Simulation summary

| compound | symmetry | system | theory | remark | migration barrier at a hydrostatic volume change of -1.5% [eV] | migration barrier at a hydrostatic volume change of +1.5% [eV] | migration barrier at -2% biaxial strain in the (001) plane in the most favourable orientation [eV] | migration barrier at +2% biaxial strain in the (001) plane in the most favourable orientation [eV] | migration barrier at -1% strain under uniaxial stress along [100] in the most favourable orientation [eV] | migration barrier at +1% strain under uniaxial stress along [100] in the most favourable orientation [eV] |
|---|---|---|---|---|---|---|---|---|---|---|
| rock-salt TaC | Fm-3m | In–vacancy pair moving on the Ta sublattice, path: the lowest for long-range travel | GGA-PBEsol | a rival form or path lies close; not checked against measurements | 5.627 | 5.176 | 5.620 | 4.618 | 5.370 | 5.225 |